First-principles data

Calculations on MgInAlO$_4$ (space group Cmcm) with r²SCAN yield a D$_{calc}$ of 4.72 g/cc, a decomposition energy (negative if stable) of 113 meV/atom and an E$_{coh}$ of 5.32 eV/atom.
Calculations on Sb$_2$S (space group P$\bar{3}$m1) with r2SCAN+rVV10 yield a formation energy per atom of -0.11 eV/atom.